Al4SbAs2P in P-42m by PET-OMat-S (machine-learned potential) -> ΔH_f -0.40 eV per atom
PbHfSr2O6 in I4/m by DFT-LDA -> CBM effective mass 0.40 m_e
Zn6SSe3Te2 in P3m1 by DFT (PBE) -> ΔH_f -0.60 eV per atom
La2TiRuO6 in P4/mmm by SevenNet-l3i5 (machine-learned potential) -> volume per atom 12.6 Å3/atom
2H β-gallium(II) selenide, -1% biaxial strain parallel to (0001) by PBE+D3(BJ) -> relative change in the (0001) interplanar spacing 0.516 %
HfPdSe4 in P2/m by rev-vdW-DF2 -> average distance from the Se site to its 3 nearest neighbors 2.619 Å
RhCu in P-6m2 by DFT (PBE) -> lattice parameter a 2.664 Å, c lattice constant 4.330 Å, crystallographic density D_x 10.38 g/cm³, nearest-neighbor distance averaged over all atoms 2.656 Å
HgBe3O4 in I-42m by MACE-MPA-0 (machine-learned potential) (remark: without LO-TO splitting) -> highest optical phonon frequency at Γ 664 cm^-1
AlAuCdO4 in R3m by SevenNet-l3i5 (machine-learned potential) -> volume per atom 12.8 Å3/atom
Ga2CdAs2 in Cmmm, at 4 GPa by r²SCAN+D3(BJ) -> volume per atom 19.1 Å3/atom
InBPSb in R3m by r2SCAN meta-GGA -> volume per atom 21.9 Å3/atom
Ga2Si2O7 in Fd-3m, at 6 GPa by DFT (PBEsol) -> lattice parameter a 9.074 Å, crystallographic density D_x 5.470 g/cm³, nearest-neighbor distance averaged over all atoms 1.809 Å, average distance from the Ga site to its 2 nearest neighbors 1.965 Å
D022 VNi3 in I4/mmm, +1% uniaxial strain along [001] by PET-OMat-S (machine-learned potential) -> E_strain 0.646 meV/atom, uniaxial stress (+ tensile, − compressive) 1.833 GPa
AlInAsSb in Pmm2 by DFT (PBEsol) -> longest In–X distance (X = first-shell neighbor) 2.774 Å
Pb2CGe in P6_3mc by DFT (PBE) -> volume per atom 25.7 Å3/atom
Pb2HgS3 in P-3m1 by DFT-LDA (remark: doubtful: the gap is so narrow that the bands may be inverted) -> CBM effective mass 0.15 m_e
Al2In5N7 in C2, +1.6% biaxial strain parallel to (001) by DFT (PBEsol) -> CBM effective mass 0.07 m_e
Sn2GeSi in P3m1 by PET-OMat-S (machine-learned potential) -> lowest ω_opt(Γ) (< 0 if imaginary) 42.13 cm^-1
InB7N4P4 in Pmm2 by PET-MAD-S 1.6+D3(BJ) (machine-learned potential) (remark: without LO-TO splitting) -> highest optical phonon frequency at Γ 1266 cm^-1
AlCuCoPt in Pmmm, at 9 GPa by DFT (PBEsol) -> lattice parameter a 3.447 Å, unit-cell edge length b 3.725 Å, c lattice constant 3.724 Å, crystallographic density D_x 11.96 g/cm³, nearest-neighbor distance averaged over all atoms 2.537 Å, average distance from the Co site to its 12 nearest neighbors 2.570 Å
LiMgPdSn-type CoFeRuSi by WC -> average DOS within approximately ±0.2 eV of the Fermi level 0.541 states/eV per atom, ⟨v_F⟩ 3.009 10⁵ m/s, spin polarization around the Fermi energy -40.39 %, largest on-site spin moment 2.741 μB
K2Ca2AsSb in P4mm by DFT (PBE) -> volume per atom 36.8 Å3/atom
InBSb2 in P3m1, at 3 GPa by r²SCAN+SOC -> volume per atom 24.7 Å3/atom
HfCs2Cl3Br3 in R3m, at 3 GPa by HSE06 hybrid DFT -> theoretical E_g (direct) 4.328 eV